Simulation summary

compound & space group & case & functional & remark & energy of formation [eV] \\
\hline
ordered Si0.5Ge0.5 & P3m1 & neutral antisite Si on the Ge sublattice (next to 3 Ge and 1 Si), 32-atom cell, Ge-rich growth conditions & GGA-PBE & doubtful: it includes the strain energy of another functional's geometry & -0.21 \\